Computed values

cobalt monosilicide (CoSi) (Fm$\bar{3}$m, No. 225)
functional: r²SCAN
density of states within about 0.2 eV of the Fermi energy: 0.669 states/eV per atom
average Fermi velocity: 4.938 10⁵ m/s
energy relative to the P213 phase: 794.1 meV atom⁻¹

Mn$_{2}$PtPd$_{5}$ (P4/mmm, No. 123), +1.6% biaxial strain in the (110) plane
functional: WC
density of states within about 0.2 eV of the Fermi energy: 1.060 states/eV per atom
degree of spin polarisation around E$_{F}$: 5.99 %
maximum atom-resolved spin moment: 3.882 μB

ordered CdTe$_{0.5}$Se$_{0.5}$ (P4/mmm, No. 123)
functional: r2SCAN+rVV10
density of states within about 0.2 eV of the Fermi energy: 0.211 states/eV per atom
average Fermi velocity: 4.501 10⁵ m/s

PdNiSi2 (Pmn21)
functional: GGA-PBE
density of states within about 0.2 eV of the Fermi energy: 0.308 states/eV per atom